Computed values

| crystal | theory | remark | energy of the defect at the boundary minus that of the same defect in bulk TaN [eV] |
|---|---|---|---|
| diffusion of the pair of substitutional Al and a vacancy on Ta sites along the (10-13) twin boundary in WC-type TaN | r2SCAN | not checked against measurements; not relaxed in its magnetic state | -2.85 |